First-principles data

## HgSnN2 in P-6m2, hexagonal
PBE+D3(BJ) results
formation energy from the elements: 1.10 eV per atom

## TiVO4 in Pc
PBEsol results
formation energy from the elements: -2.78 eV per atom

## Ta4NbHfC4 in C2/m
PBE results
formation energy from the elements: -0.73 eV per atom

## ZrSSe in P3m1, trigonal
rSCAN results
remark: doubtful: it includes the strain energy of another functional's geometry
formation energy from the elements: -1.69 eV per atom

## Al2SnO5 in P-1, triclinic
SevenNet-l3i5 (machine-learned potential) results
formation energy from the elements: -2.39 eV per atom

## ordered Cd0.75Zn0.25O in Pmm2, orthorhombic
PBEsol results
formation energy from the elements: -1.09 eV per atom

## LiCd in Pm-3m, cubic
PBE+D3(BJ) results
remark: doubtful: it includes the strain energy of another functional's geometry
formation energy from the elements: -0.29 eV per atom

## Ge2Sb2STe4 in Cm, monoclinic
r2SCAN results
formation energy from the elements: -0.05 eV per atom

## MnFe2Ni9 in Cmmm, orthorhombic
PBEsol results
formation energy from the elements: -0.09 eV per atom

## Pb2CoVO6 in Pmm2
PBEsol results
formation energy from the elements: -1.53 eV per atom

## WSnS4 in P-6m2, hexagonal
PBEsol results
remark: doubtful: it includes the strain energy of another functional's geometry
formation energy from the elements: -0.40 eV per atom

## Ge2SbGaSe5 in P3m1, trigonal
LDA results
remark: doubtful: it includes the strain energy of another functional's geometry
formation energy from the elements: -0.28 eV per atom

## ordered Hg0.5Cd0.5S0.5Te0.5 in R3m, rhombohedral
LDA results
formation energy from the elements: -0.29 eV per atom

## TaMoS4 in P-6m2, hexagonal
PBE+D3(BJ) results
formation energy from the elements: -1.07 eV per atom

## Nb2Se5 in C2/m, monoclinic
PBEsol results
formation energy from the elements: -0.38 eV per atom

## In2AsSb in P-4m2
PET-OMAD-S+D3(BJ) (machine-learned potential) results
formation energy from the elements: -0.04 eV per atom